First-principles data

| Crystal | Space group | System | observed | Functional | Remark | Result |
|---|---|---|---|---|---|---|
| Ag$_3$CuIn$_4$Te$_8$ | P$\bar{4}$, no. 81 | zirconium on the indium site (site 2 of 3), on 1 of 8 sublattice sites | - | GAM | - | calculated largest energy gap near the Fermi level 0.533 eV; calculated energy separation between the highest filled and lowest empty states 0.000 eV |
| MoO$_3$-II | P2$_1$/m, no. 11 | - | MoO3 (Pnma): band gap = 2.9 eV (direct) | HSE12s | - | calculated largest energy gap near the Fermi level 3.445 eV; calculated energy separation between the highest filled and lowest empty states 3.445 eV |
| Mg$_2$ZnSSe$_2$ | Cmc2$_1$, no. 36 | - | - | HSE | - | calculated largest energy gap near the Fermi level 3.495 eV; calculated energy separation between the highest filled and lowest empty states 3.495 eV |
| Zn$_2$SiO$_4$-II | - | platinum on the silicon site, on 1 of 4 sublattice sites | undoped Zn2SiO4 (willemite, R-3): band gap = 5.4 eV | HSE | - | calculated largest energy gap near the Fermi level 2.294 eV; calculated energy separation between the highest filled and lowest empty states 2.294 eV; total spin magnetic moment of the cell 2 μB; maximum spin magnetic moment on a single atom 0.974 μB |
| Bi$_3$InS$_6$ | Cm, no. 8 | zinc on the bismuth site (site 3 of 3), on 1 of 9 sublattice sites | - | DD-RSH-CAM | doubtful: the k-mesh, or the interpolation on it, may be too coarse | calculated largest energy gap near the Fermi level 1.257 eV; total spin magnetic moment of the cell 0.500 μB |
| Al2AsSb | Pm | In substituting for Al (site 1 of 6), 1 in 12 | - | GGA-PBEsol | - | calculated largest energy gap near the Fermi level 0.476 eV; calculated energy separation between the highest filled and lowest empty states 0.476 eV |
| In8P3As5 | R3m | neutral As vacancy (site 5 of 5), 48-atom cell | - | HSE | - | calculated largest energy gap near the Fermi level 0.262 eV; calculated energy separation between the highest filled and lowest empty states 0.000 eV; maximum spin magnetic moment on a single atom 0.098 μB |
| CuInS2 | R3m | neutral S vacancy (next to 1 Cu and 3 In), 28-atom cell | undoped CuInS2 (chalcopyrite, I-42d): band gap = 1.53 eV (300 K) | MGGAC | - | calculated largest energy gap near the Fermi level 0.381 eV; calculated energy separation between the highest filled and lowest empty states 0.000 eV |
| CdAs$_2$ | I4$_1$22, no. 98 | - | band gap = 1.0 eV (tetragonal) | HSE | - | calculated largest energy gap near the Fermi level 0.928 eV; calculated energy separation between the highest filled and lowest empty states 0.928 eV |
| MgCd$_4$HgS$_6$ | Cm, no. 8 | neutral mercury on the cadmium site (site 2 of 4), supercell size: 36 atoms | - | M05-2X | - | calculated largest energy gap near the Fermi level 4.120 eV; calculated energy separation between the highest filled and lowest empty states 4.120 eV |
| moganite (SiO2) | C2/c | Br substituting for O (site 1 of 3), 1 in 24 | undoped SiO2 (amorphous, fused silica): band gap = 9.0 eV (298 K) | GGA-PBEsol | doubtful: the cell isn't fully relaxed | calculated largest energy gap near the Fermi level 2.913 eV; calculated energy separation between the highest filled and lowest empty states 1.228 eV |
| Cs3H2Br | P-3m1 | neutral Cs vacancy (next to 6 H), 24-atom cell | - | HSE | - | calculated largest energy gap near the Fermi level 3.599 eV; calculated energy separation between the highest filled and lowest empty states 0.000 eV; total spin magnetic moment of the cell 1 μB; maximum spin magnetic moment on a single atom 0.152 μB |